HSE06 ΔSCF gives a Si atom (bonded to 3 O at 1.62 to 1.64 Å and 1 Si at 2.43 Å; 1.8 Å from the defect's centre; 0.6 Å into the Si from the interface) at a Si vacancy (charge +1; spin moment 1 μB; 1.0 Å into the Si from the interface) in a stack of SiO2 on Si(110) (remark: atoms' shifts narrowly missed their lab check; one small model of the interface; the mean of any spin-split line; atoms move off their sites; the frozen core made Si's shifts 12% too large in test molecules) a ΔBE (Si 2p, same atom, with defect minus without) of 2.51 eV.